First-principles data

r2SCAN with HSE06 band edges gives a Sr atom occupying an Ag lattice site in chalcopyrite silver indium sulfide (in the growth limit that most favours this defect) a formation energy in the +1 charge state with the Fermi level at the valence band maximum of 0.03 eV and a formation energy in the 0 charge state with the Fermi level at the valence band maximum of 1.47 eV.